{"compound": "L12 Pd3V", "system": "+4.5% [001] uniaxial strain, lateral dimensions fixed", "method": "TPSS", "mean density of states in a window of roughly ±0.2 eV centred on EF [states/eV per atom]": 1.068, "spin polarization near EF [%]": 81.21, "maximum site-projected spin moment [Bohr magnetons]": 1.438, "E_strain [meV per atom]": 21.92, "uniaxial stress (tension positive) [GPa]": 10.43}
{"compound": "Al3Rh2", "space_group": "P-3m1", "method": "DFT (r2SCAN)", "mean density of states in a window of roughly ±0.2 eV centred on EF [states/eV per atom]": 0.551}
{"compound": "SiTiV", "space_group": "P4/nmm", "system": "fixed HfVSi cell", "method": "DFT (PBEsol)", "mean density of states in a window of roughly ±0.2 eV centred on EF [states/eV per atom]": 0.630, "C11 [GPa]": 126.8, "C12 [GPa]": 141.1, "C13 [GPa]": 49.93, "C33 [GPa]": 257.9, "C44 [GPa]": 80.63}
{"compound": "CCdMo2", "space_group": "R3m", "method": "DFT (PBEsol)", "mean density of states in a window of roughly ±0.2 eV centred on EF [states/eV per atom]": 0.729, "⟨vF⟩ [10⁵ m/s]": 3.415}
{"compound": "L10 NiFe", "space_group": "P4/mmm", "system": "+1.12% shear strain between [001] and [100]", "expt.": "unstrained Fe0.5Ni0.5 (alloy, Fm-3m): ordered moment 2.6 μB (for Fe, neutron diffraction and magnetometry)", "method": "PBEsol+SOC", "mean density of states in a window of roughly ±0.2 eV centred on EF [states/eV per atom]": 0.637, "maximum site-projected spin moment [Bohr magnetons]": 2.530, "maximum on-site orbital magnetic moment (absolute value) [Bohr magnetons]": 0.046}
{"compound": "C3Sb2Ta5", "space_group": "R-3m", "method": "DFT (r2SCAN)", "mean density of states in a window of roughly ±0.2 eV centred on EF [states/eV per atom]": 0.502}
{"compound": "Mo2NbSe2Te4", "space_group": "P3m1", "method": "rVV10", "mean density of states in a window of roughly ±0.2 eV centred on EF [states/eV per atom]": 0.568}
{"compound": "Bi5InSr2", "space_group": "I4/mmm", "system": "Fmmm symmetry prior to relaxation", "method": "hybrid DFT (HSE06)", "mean density of states in a window of roughly ±0.2 eV centred on EF [states/eV per atom]": 0.507, "structural energy difference relative to the I4/mmm form [meV per atom]": 0.00}
{"compound": "Al3CoNb2", "space_group": "R-3m", "method": "DFT (PBEsol)", "mean density of states in a window of roughly ±0.2 eV centred on EF [states/eV per atom]": 0.801, "VRH shear modulus G [GPa]": 107.1, "E_VRH [GPa]": 266.0, "C11 [GPa]": 310.1, "C12 [GPa]": 81.49, "C13 [GPa]": 114.3}
{"compound": "CsCl-type rhodium aluminide", "system": "biaxially strained by +2% in the (110) plane", "method": "TASK", "mean density of states in a window of roughly ±0.2 eV centred on EF [states/eV per atom]": 0.292, "⟨vF⟩ [10⁵ m/s]": 5.778}
{"compound": "Ag5Pd3", "space_group": "P2/m", "system": "fixed Ag5Cu3 cell", "method": "r2SCAN+rVV10", "mean density of states in a window of roughly ±0.2 eV centred on EF [states/eV per atom]": 0.324}
{"compound": "Au4Pt4Zr", "space_group": "I4/mmm", "system": "under +2.25% shear between [100] and [001]", "method": "WC", "mean density of states in a window of roughly ±0.2 eV centred on EF [states/eV per atom]": 0.281}
{"compound": "AuFeY2", "space_group": "P4/mmm", "method": "LDA+SOC", "remark": "doubtful", "mean density of states in a window of roughly ±0.2 eV centred on EF [states/eV per atom]": 0.708, "maximum site-projected spin moment [Bohr magnetons]": 0.027}
{"compound": "C4Nb2TaTi", "space_group": "P3m1", "method": "DFT (PBEsol)", "remark": "doubtful", "mean density of states in a window of roughly ±0.2 eV centred on EF [states/eV per atom]": 0.453}
{"compound": "AuZn", "space_group": "P4/mmm", "system": "fixed TaAu cell", "method": "r2SCAN+rVV10", "mean density of states in a window of roughly ±0.2 eV centred on EF [states/eV per atom]": 0.288, "⟨vF⟩ [10⁵ m/s]": 12.30}
{"compound": "Cu2S4VZn", "space_group": "I-4", "system": "fixed Cu2ZnSnS4 cell", "method": "DFT (r2SCAN)", "mean density of states in a window of roughly ±0.2 eV centred on EF [states/eV per atom]": 0.338, "spin polarization near EF [%]": 99.81, "maximum site-projected spin moment [Bohr magnetons]": 1.439}